CsLiMoO₄ (cesium lithium molybdate) [F4̄3m] by r2SCAN+rVV10 -> bulk modulus B_0 39 GPa
Sr2BeTiO5 [Imma], (031) surface by DFT-r2SCAN -> γ_surf 1.15 J/m2
MgSb₂Te₂ [R3̄m] by r2SCAN+rVV10 -> net spin moment 0.00 μB per atom
BaLaSiN₃ [Cmce] by DD-r2SCANH with spin-orbit coupling -> theoretical bandgap energy 2.83 eV